H interstitial near the amorphous HfO2/amorphous InGaZnO4 interface (1.9 Å into the amorphous InGaZnO4 from interface 1, bonded to 1 O at charge +1, bonded to 1 O at charge -1) was studied in TASK (remark: one site in one model; the H stays a proton, with its electrons on the stack's own atoms; a charge may be bound only by the small cell; its depth differs with its charge; the same calculation in HSE06 missed its lab check), where its effective correlation energy U (charge 0) equals -0.57 eV. Within r²SCAN-D4//ωB97X-D3(BJ), MoOF4 + HI → Mo(OH)F4I (addition, gas phase) (remark: not checked against measurements) is found to have an activation enthalpy at 298 K (from separated reactants, singlet path) of 88.3 kJ/mol. Within r²SCAN+rVV10, an Mg(0001) substrate with a pseudomorphic Pb coating (2 monolayers) is found to have a work function of 3.99 eV, a shortest distance from the first layer to substrate Mg of 3.22 Å and a magnitude of the top layer's Hirshfeld spin moment per atom of 0.00 μB. Within ωB97M-V//r²SCAN+rVV10, bis(acetylacetonato)dicarbonylruthenium adsorbed on methyl-functionalized amorphous SiO2 (model of SiOCH) with 2.8 Si-CH3/nm² and 1.4 OH/nm² (1.45 nm² cell) (remark: not checked against measurements; one patch of a glass that a learned potential made; the slab may have a lower form) is found to have a molecular adsorption energy (negative if bound) of -1.18 eV. Within r²SCAN-D4//ωB97X-D3(BJ), gas-phase IrOCl fragmenting into IrCl and atomic oxygen (remark: not checked against measurements) is found to have a bond dissociation energy at 0 K of 5.54 eV. Within HSE06 on r²SCAN geometries, a Zn atom (bonded to 4 O; to 5 O without the defect; 3.60 Å from the defect) at interstitial H (charge -1; as a hydroxyl; nearest metals Zn at 2.4 Å, Zn at 2.7 Å, In at 2.7 Å, In at 2.7 Å and In at 2.8 Å) in amorphous In-Ga-Zn oxide (In:Ga:Zn = 1:3:6) (remark: such values missed their lab check; a learned potential made the glass; metals trap two of the electrons, and in HSE06 such forms are almost never as stable as charge +1; includes a lasting rearrangement of the glass) is found to have a quadrupole coupling C_Q of ⁶⁷Zn of 55.2 MHz. The reaction N-H* + Hf(NO3)4 → N-Hf(NO3)3* + HNO3 on beta-Si3N4 (0001) with 6.0 OH and 6.0 NH groups per nm² (1.50 nm² cell) was studied in optB88-vdW//r²SCAN+rVV10 (remark: r2SCAN+rVV10 missed its lab check on barriers; includes a surface proton's move; other bonds change too; the slab has a lower form), where its activation barrier (from the adsorbed state) equals 2.13 eV. Within r²SCAN on r²SCAN+rVV10 geometries, Al_Hf–V_O pair at the 180° (010) DW in polar o-phase HfO2 (Pca2_1) (with the tetragonal pattern reversed and the polar layers in register, which is locally Pbca, charge +1, defect at (0, 0, 0) and (0.25, -0.25, 0.25) of the non-polar parent's cell, 3-fold O site, one defect per 53 Å² of wall, wall moving with oxygen staying in its cation tetrahedron) (remark: not checked against measurements; the top may be too high, as the path runs back on itself; uncorrected for its images' field, which can attract the wall) is found to have a barrier for the wall to step through the defect (easier direction) of 1.213 eV, a barrier for the wall to step through the defect (harder direction) of 1.374 eV, a highest overall climb for the wall to pass the defect (easier direction) of 2.063 eV and a highest overall climb for the wall to pass the defect (harder direction) of 2.405 eV. Within CCSD(T)//PBE0-D3(BJ), the gas-phase reaction iPr-dad → CH3CH(CH3)NCHCHNCHCH3 + CH3 (iPr-dad: 1,4-diisopropyl-1,4-diazabutadiene) is found to have a reaction enthalpy at 298 K of 298.3 kJ/mol. Within r²SCAN-D4//ωB97X-D3(BJ), the gas-phase dissociative ionization e⁻ + Mo(C6H6)(CO)2 → Mo(C6H6)(CO)⁺ + CO + 2 e⁻ (remark: not checked against measurements) is found to have a thermochemical threshold energy at 0 K of 8.84 eV. An O atom (bonded to 1 In and 2 Ga at 1.86 to 2.14 Å) in amorphous In-Ga-O with In:Ga = 1:5 (defect-free, quenched sample 2) was studied in HSE06 on r²SCAN geometries (remark: such values missed their lab check; a learned potential made the glass; the sign means little, as η is near 1), where its quadrupole coupling C_Q of ¹⁷O equals 5.81 MHz. Within scalar-relativistic Hartree-Fock, the isolated neutral Kr–Xe diatomic system (lowest electronic state found, relative to the separate atoms) (remark: the same calculation in r2SCAN missed its lab check on noble gases' repulsion below 80 eV) is found to have an interaction energy (1.3 Å apart) of 95.02 eV, an interaction energy (1.4 Å apart) of 69.51 eV, an interaction energy (1.5 Å apart) of 51.46 eV, an interaction energy (1.6 Å apart) of 38.89 eV, an interaction energy (1.8 Å apart) of 23.10 eV and an interaction energy (2 Å apart) of 13.66 eV. A B interstitial defect in w-AlN (charge +1, no free-carrier scattering, averaged over directions) was studied in r²SCAN + T-matrix and Boltzmann transport (remark: this method missed its lab check on dopants that give free carriers; the defect's scattering is probably a little low), where its threshold defect concentration (lowering the lattice thermal conductivity at 300 K by 10%) equals 5.2e+18 cm⁻³ and its threshold defect concentration (lowering the lattice thermal conductivity at 300 K by 50%) equals 8.4e+19 cm⁻³. Within optB88-vdW//rev-vdW-DF2, CH3C(O)CHC(CH2)O(ads) on B-precovered Rh(111) with an B areal density of 23.5 × 10^14 cm⁻² (1.57 nm² cell) (remark: the same calculation in rev-vdW-DF2 missed its lab check on clean surfaces; the surface itself rearranges; the layer has a lower arrangement that the search missed; the search may have missed a lower arrangement of the layer; the clean surface's cell may differ in width) is found to have a change in adsorption energy from the clean surface (positive if weaker) of -1.97 eV. gaseous OsBr3⁺ (triplet, cation of: osmium tribromide) was studied in ωB97X-D3(BJ), where its zero-point energy equals 0.077 eV. Substitutional F in cubic diamond (C) was studied in DD-RSH-CAM (remark: this charge state isn't settled), where its distance from the F atom to its nearest neighbour, C (charge +2) equals 1.42 Å, its displacement of the F atom from the lattice site (charge +2) equals 0.31 Å, its distance from the F atom to its nearest neighbour, C (charge -2) equals 1.28 Å and its displacement of the F atom from the lattice site (charge -2) equals 0.53 Å. Within r²SCAN+rVV10, the reaction O-H* + AlMe3 → O-AlMe2* + CH4 (first ligand exchange) on hydroxylated monoclinic HfO2(-111) surface with terminal and bridging OH densities of 2.3 and 2.3 nm⁻², respectively (1.31 nm² cell) is found to have a Bader charge of the reacting H atom at the transition state of 0.53 e, a Bader charge of the reacting Al atom at the transition state of 2.48 e and a Bader charge of the reacting C atom at the transition state of -0.59 e. a slab model of the orthorhombic Pca21 ZrO2 (101) surface (free-standing, 8 cation layers) (polar axis c, 1×2 cell, with 3 × (OH⁻ added on the positive face and H⁺ added on the negative face) per 74 Å² cell) was studied in one-shot HSE06 on r²SCAN+rVV10 orbitals and geometries (remark: not checked against measurements; includes the effect of the field from its faces' net charge), where its excess energy per surface area (mean of both faces, relative to the crystal and free H2O at 0 K) equals 1.075 J/m², its energy relative to the bulk monoclinic (P21/c) phase and free H2O at 0 K equals 373.5 meV per cation and its energy change from the bare film (per pair of charges put on the faces, taking up H2O, negative if favorable) equals -2.174 eV. octafluorocyclobutane adsorbed on Si(111), with one H on each top Si atom (coverage 0.87 per nm², intact) was studied in r²SCAN+rVV10, where its deformation energy of the surface equals 0.00 eV, its deformation energy of the adsorbate equals 0.01 eV, its interaction energy of the deformed adsorbate and surface equals -0.24 eV and its nonlocal dispersion term of the adsorption energy equals -0.21 eV. Within r²SCAN+rVV10, Pca2₁ HfO2 with 3.12% Sr on cation sites, compensated by vacancies on 1.56% of O sites ((111) film at -2% biaxial strain, one quasi-random Hf31SrO63 cell, uniform polarization reversal with oxygen crossing the cation planes, through Pbcm) (remark: not checked against measurements) is found to have a switching barrier of 144.0 meV per formula unit, an energy of the reversed state relative to the start, with the dopants left in place of -1.7 meV per formula unit, a spontaneous polarization (half the charge switched along c) of 63.8 μC/cm² and a spontaneous polarization (normal to the film) of 38.0 μC/cm². Within HSE06 (relaxed in HSE06), one absorbed water molecule (undissociated or split into a hydroxyl pair) in amorphous InGaZnO4 prepared at a cooling rate of 270 K/ps (at a site beside a void where it rests at charge 0 as two hydroxyls, with O bonded to Ga at 1.99 Å, Zn at 2.02 Å, Zn at 2.03 Å, and O bonded to Ga at 2.03 Å, In at 2.26 Å, In at 2.46 Å) (remark: a learned potential made the glass; not checked against measurements, and a related check on crystals missed; one site in one model) is found to have an energy as two hydroxyls less that as the whole molecule of -0.81 eV. the gas-phase dissociative electron attachment e⁻ + (SiMe2O)3 → C6H17O3Si3 (SMILES [CH2][Si]1(C)O[Si](C)(C)O[Si](C)(C)O1) + H⁻ (parent molecule: hexamethylcyclotrisiloxane) was studied in ωB97M-V//ωB97X-D3(BJ) (remark: not checked against measurements), where its thermochemical threshold energy at 0 K equals 3.58 eV. Vacancy-assisted Mn migration in tetragonal CuAl2 (#140) (on Al's site, paired with a vacancy of Al, rich limits set by the pure elements or spontaneous vacancies, ignoring other compounds) was studied in r²SCAN (remark: this method missed its lab check; an upper bound; diffusion in real samples may be far faster), where its activation energy of diffusion with equilibrium vacancies (Cu-rich) equals 1.66 eV and its activation energy of diffusion with equilibrium vacancies (Al-rich) equals 1.90 eV. Within HISS, substitutional Cl at the O site in a-InGaZnO with In:Ga:Zn = 1:3:2 (mean over sites, Fermi level at the conduction band minimum, against ½Cl2 and ½O2) (remark: a learned potential made the glass; not checked against measurements; some of its traps are shallow in r2SCAN, and may ionise in a larger cell) is found to have a formation energy (charge -1) of 2.88 eV.